compound; symmetry; functional; result
AuIn₃Sn; C2/m; DFT-r2SCAN; "field gradient Vzz (Sn) -6.66 ×10²¹ V/m²; field gradient's asymmetry (Sn) 0.43"
YBiGeO5; Pbca; DFT-r2SCAN; "field gradient Vzz (Ge) -3.50 ×10²¹ V/m²; field gradient's asymmetry (Ge) 0.87; quadrupole coupling size (Ge) 16.6 MHz; highest NQR line (Ge) 2.58 MHz"